{"compound": "GeSi3O8", "space_group": "P321", "system": "P321 order with 12% unlike pairs", "method": "RPBE", "remark": "doubtful: it includes the strain energy of another functional's geometry", "energy relative to the P3 order [meV/atom]": -5.276}
{"compound": "ordered Zr0.5Ti0.5SiO4", "space_group": "No. 150", "system": "P321 chemical order, 0% hetero-pairs", "method": "TPSS", "remark": "doubtful: it includes the strain energy of another functional's geometry", "energy relative to the P3 order [meV/atom]": 4.547}